With GGA-PBEsol, we obtain for Cd2Hg4S3Te3 (P3m1) (remark: doubtful) an elastic constant C44 of 12.60 GPa and a Poisson's ratio (Hill average) of 0.376.
With GGA-PBE, we obtain for the (100) surface of HfNi2Si2 (I4/mmm) (3.7 Å film) a density of states within about 0.2 eV of the Fermi level of 0.600 states/eV per atom.
Calculations on spinel MgIn2O4 (Fd-3m) with r2SCAN+D4 yield a volume of 12.7 Å³ per atom.
With PW91, we obtain for the (110) surface of bcc iron (4.0 Å thick film) a work function of 4.82 eV. Experimentally, the (110) surface of Fe (Im-3m) has a work function of 5.05 eV (bcc, single crystal, (110) face).
Calculations on BaSrRuSnO6 (I-4) with MACE-MPA-0 (machine-learned potential) yield a volume of 13.8 Å³ per atom.
Calculations on a (11-20) film of InAlP2 (about 8 Å thick ({110} on the underlying cubic axes), with As for the outermost P) with GGA-PBE yield a mean distance to the nearest neighbour of 2.415 Å, a height between the outermost atoms of 7.134 Å and a distance from a replaced site to the nearest atom of the rest of the film of 2.446 Å.
With MACE-MPA-0 (machine-learned potential), we obtain for a sheet of BiSbTe3 (Cm) (layer number N = 1) (remark: doubtful: it includes the strain energy of another functional's geometry) a formation energy of -0.20 eV per atom.
Calculations on a sheet of MoSSe (P-3m1) (layer count 5) with HSE06@PBE (remark: doubtful) yield an electron affinity of 4.33 eV.
With r²SCAN, we obtain for the (0001) surface of α-alumina (6.5 Å thick film) (remark: doubtful: it includes the strain energy of another functional's geometry) a surface energy of 1.78 J/m². In experiments on Al2O3 (R-3c), the mean surface energy is 1 J/m² (from equilibrium with liquid nickel, sessile drop).
With EAM (force field), we obtain for CoPt2Cu (Pmmm) a shear modulus (Hill average) of 59.70 GPa, a Young's modulus (Hill average) of 163.9 GPa and a Poisson's ratio (Hill average) of 0.373.
Calculations on ScTaMo4 (F-43m) with r²SCAN yield a density of states within about 0.4 eV of the Fermi level of 0.505 states/eV per atom.
Calculations on Sb3GaSe2S2Te2 (Cm) with rev-vdW-DF2 yield a volume of 27.1 Å³ per atom.
With GGA-PBEsol, we obtain for an O(N) center (next to 1 In and 5 Sc) in ordered Sc0.8In0.2N (C2/m) (1/15 substitution) (remark: doubtful: it includes the strain energy of another functional's geometry) a substitution energy of -2.75 eV.
Calculations on a neutral V(Al) center (site 1 of 2) in ordered Ga0.2Al0.8P (Imm2) (30-atom supercell) with GGA-PBEsol (remark: doubtful: the moment doesn't fit the electron count, so bands are partly filled on this k-mesh) yield a net spin moment of the cell of 1.209 μB and a largest spin moment on one atom of 0.149 μB.
Calculations on CoNi3Si8 (Pm-3m) with PET-OMat-S (machine-learned potential) yield a bulk modulus of 146 GPa.
With PBE+D3(BJ), we obtain for a Br(Se) center in pyrite-type zinc diselenide (1/16 substitution) a net spin moment of the cell of 1 μB and a largest spin moment on one atom of 0.652 μB.